Compound  Symmetry  Method  Remark  Enthalpy of formation [eV/atom]
monoclinic Nb2AlLuO8  Cm, no. 8  MACE-MPA-0 (machine-learned potential)  -  -3.1
trigonal Al8Sr3Ba  P3m1, no. 156  LDA  doubtful: it includes the strain energy of another functional's geometry  -0.3
orthorhombic BiAsOS2  Ima2, no. 46  HSE  doubtful: it includes the strain energy of another functional's geometry  -0.3
tetragonal Pt4Nb3  I4/mmm, no. 139  GGA-PBEsol  -  -0.6
hexagonal SnRh3  P63/mmc, no. 194  r²SCAN+rVV10  -  -0.3
rhombohedral Mg4Te7O  R3, no. 146  SCAN  doubtful: it includes the strain energy of another functional's geometry  -0.8
orthorhombic Au5Ag3V2  Amm2, no. 38  BEEF-vdW  -  0.1
tetragonal Ru2YLaSi2  P4mm, no. 99  r²SCAN+SOC  -  -0.9